First-principles data

Task: estimate the DFT-LDA result for rhombohedral Be₃ZnMg₂As₃H₃ in R3 (remark: doubtful: it includes the strain energy of another functional's geometry).
Answer: energy of mixing ΔE_mix (reference states: MgBeAsH and ZnBeAsH, both in space group P3m1) 11.80 meV atom⁻¹